Formula & Space group & System & Theory & Remark & Total magnetization of the cell [Bohr magnetons] & Maximum local spin moment [Bohr magnetons] \\
\hline
Zn2CdO3 & #186 & oxygen-site nitrogen (N(O)) (next to 4 Zn), 1-in-18 replacement & GGA-PBEsol & doubtful: the moment doesn't fit the electron count, so bands are partly filled on this k-mesh & 0.730 & 0.208 \\
GaAlAsSb & R3m & neutral As interstitial, 28-atom cell & PW91 & doubtful: the moment doesn't fit the electron count, so bands are partly filled on this k-mesh & 0.850 & 0.149 \\